DFT results

Dion–Jacobson layered perovskite Ta3Ca2RbO10; r2SCAN meta-GGA; formation energy: -3.1 eV per atom
La3SbSe2 in Immm, orthorhombic; HSE06 with spin-orbit coupling; narrowing of HSE06's band gap by spin-orbit coupling: 0.00 eV